Compound & Symmetry & Case & Functional & Remark & Result \\
\hline
Ca3CuN2O & P4/mmm & +1% uniaxial strain along [001] & DFT (r2SCAN) & - & near-Fermi-level density of states (DOS, window half-width ≈ 0.2 eV) 0.541 states/eV per atom; strain-induced change in total energy 0.989 meV per atom; applied uniaxial stress (σ > 0 for tension) 2.109 GPa \\
cubic Laves phase ScNi2 & - & +2% uniaxial strain along [001], other dimensions held & DFT (r2SCAN) & - & near-Fermi-level density of states (DOS, window half-width ≈ 0.2 eV) 0.705 states/eV per atom; strain-induced change in total energy 3.603 meV per atom; applied uniaxial stress (σ > 0 for tension) 4.177 GPa \\
CrMn3Ni2 & No. 38 & - & DFT (LDA) & - & near-Fermi-level density of states (DOS, window half-width ≈ 0.2 eV) 1.300 states/eV per atom \\
Nb4Al3 & I4/mmm & -3% biaxial strain in the (001) plane & DFT-PBEsol & - & near-Fermi-level density of states (DOS, window half-width ≈ 0.2 eV) 0.924 states/eV per atom; strain-induced change in total energy 25.89 meV per atom; average in-plane stress (σ_xx + σ_yy)/2 (tensile > 0) -8.024 GPa \\
La2Ru2GaSi & No. 99 & - & HSE12s+SOC & - & near-Fermi-level density of states (DOS, window half-width ≈ 0.2 eV) 0.728 states/eV per atom \\
TiMoAs2 & No. 26 & +2% uniaxial strain along [001] & DFT (r2SCAN) & - & near-Fermi-level density of states (DOS, window half-width ≈ 0.2 eV) 0.425 states/eV per atom; strain-induced change in total energy 3.029 meV per atom; applied uniaxial stress (σ > 0 for tension) 2.877 GPa \\
Ni2W2Si3Ge & No. 99 & +1.5% shear strain between [100] and [001] & r2SCAN+SOC & - & near-Fermi-level density of states (DOS, window half-width ≈ 0.2 eV) 0.683 states/eV per atom \\
VFeCoPd & No. 47 & - & WC & doubtful & near-Fermi-level density of states (DOS, window half-width ≈ 0.2 eV) 0.510 states/eV per atom; average band velocity magnitude at E_F 3.263 10⁵ m/s; electron spin polarization in an energy window around E_F -77.36 %; maximum local spin moment 2.129 μ_B \\
WCo2Ni2Al5 & R3m & - & DFT (LDA) & - & near-Fermi-level density of states (DOS, window half-width ≈ 0.2 eV) 0.660 states/eV per atom \\
W2MoCo3 & No. 25 & +2.4% biaxial strain in the (010) plane, other dimensions held & DFT (r2SCAN) & - & near-Fermi-level density of states (DOS, window half-width ≈ 0.2 eV) 1.160 states/eV per atom; average in-plane stress (σ_xx + σ_yy)/2 (tensile > 0) 12.93 GPa \\
AuCu I & - & - & optB88-vdW & - & near-Fermi-level density of states (DOS, window half-width ≈ 0.2 eV) 0.309 states/eV per atom; average band velocity magnitude at E_F 11.08 10⁵ m/s \\
EuCoZn3 & No. 221 & at 15 GPa & mBEEF & doubtful & near-Fermi-level density of states (DOS, window half-width ≈ 0.2 eV) 0.545 states/eV per atom; electron spin polarization in an energy window around E_F 43.27 %; maximum local spin moment 6.719 μ_B \\
Sr2Pt3LiAs4 & No. 115 & on the lattice of Sr2Pt3LiSb4 & DFT (LDA) & doubtful & near-Fermi-level density of states (DOS, window half-width ≈ 0.2 eV) 0.381 states/eV per atom \\
Ta2Au3 & No. 139 & -1% uniaxial strain along [100] & DFT-PBEsol & - & near-Fermi-level density of states (DOS, window half-width ≈ 0.2 eV) 0.582 states/eV per atom; strain-induced change in total energy 1.063 meV per atom; applied uniaxial stress (σ > 0 for tension) -1.843 GPa \\
Hf3SSeTe4 & P3m1 & +0.8% biaxial strain in the (0001) plane & mTASK & - & near-Fermi-level density of states (DOS, window half-width ≈ 0.2 eV) 0.057 states/eV per atom \\
TiRe2S4Se2 & No. 156 & - & DFT (LDA) & - & near-Fermi-level density of states (DOS, window half-width ≈ 0.2 eV) 0.591 states/eV per atom \\
YTe (yttrium monotelluride) & No. 194 & - & DFT-PBEsol & doubtful & near-Fermi-level density of states (DOS, window half-width ≈ 0.2 eV) 0.421 states/eV per atom \\
Ru2Al2Co & No. 160 & - & DFT-PBEsol & doubtful & near-Fermi-level density of states (DOS, window half-width ≈ 0.2 eV) 0.916 states/eV per atom; maximum local spin moment 0.790 μ_B \\
Ti3Cu2In3 & No. 189 & - & DFT (r2SCAN) & - & near-Fermi-level density of states (DOS, window half-width ≈ 0.2 eV) 0.590 states/eV per atom; electron spin polarization in an energy window around E_F -59.81 %; maximum local spin moment 0.261 μ_B \\
CdAg4As2 & No. 166 & - & MGGAC & - & near-Fermi-level density of states (DOS, window half-width ≈ 0.2 eV) 0.103 states/eV per atom \\
NbMoS4 & No. 160 & +1.5% shear strain between [11-20] and [1-100] & DFT (LDA) & - & near-Fermi-level density of states (DOS, window half-width ≈ 0.2 eV) 0.449 states/eV per atom \\
Rh8Co & I4/mmm & at 4 GPa & BEEF-vdW & - & near-Fermi-level density of states (DOS, window half-width ≈ 0.2 eV) 1.538 states/eV per atom; electron spin polarization in an energy window around E_F 12.50 %; maximum local spin moment 1.498 μ_B \\
TaW2S4Se2 & No. 156 & +2.25% biaxial strain in the (0001) plane, other dimensions held & rMGGAC & - & near-Fermi-level density of states (DOS, window half-width ≈ 0.2 eV) 0.264 states/eV per atom \\
Pt4CoAl5 & No. 123 & - & DFT-PBEsol & - & near-Fermi-level density of states (DOS, window half-width ≈ 0.2 eV) 0.418 states/eV per atom; electron spin polarization in an energy window around E_F 1.95 %; maximum local spin moment 0.537 μ_B \\
HfSn2Se6 & No. 148 & +2% biaxial strain in the (0001) plane, other dimensions held & DFT (LDA) & - & near-Fermi-level density of states (DOS, window half-width ≈ 0.2 eV) 0.179 states/eV per atom \\
V2Se3 & No. 167 & - & DFT (r2SCAN) & not the ground state; doubtful & near-Fermi-level density of states (DOS, window half-width ≈ 0.2 eV) 0.834 states/eV per atom \\
IrNiCuAl & Pmmm & - & DFT (r2SCAN) & - & near-Fermi-level density of states (DOS, window half-width ≈ 0.2 eV) 0.699 states/eV per atom; average band velocity magnitude at E_F 3.465 10⁵ m/s \\
Sc4Ag2MgAl & R-3m & +2.25% uniaxial strain along [11-20] & hybrid DFT (HSE06) & - & near-Fermi-level density of states (DOS, window half-width ≈ 0.2 eV) 0.466 states/eV per atom \\
HfTaCr2C4 & R-3m & - & HLE17 & - & near-Fermi-level density of states (DOS, window half-width ≈ 0.2 eV) 0.327 states/eV per atom; electron spin polarization in an energy window around E_F 54.35 %; maximum local spin moment 2.697 μ_B \\
Ta3NbRu4 & No. 139 & - & hybrid DFT (HSE06) & - & near-Fermi-level density of states (DOS, window half-width ≈ 0.2 eV) 0.582 states/eV per atom \\
Ag3In2 & No. 70 & - & BEEF-vdW & doubtful: the k-mesh, or the interpolation on it, may be too coarse & near-Fermi-level density of states (DOS, window half-width ≈ 0.2 eV) 0.300 states/eV per atom \\
NiAuSn8 & C222 & -1% biaxial strain in the (001) plane & LAK & - & near-Fermi-level density of states (DOS, window half-width ≈ 0.2 eV) 0.341 states/eV per atom \\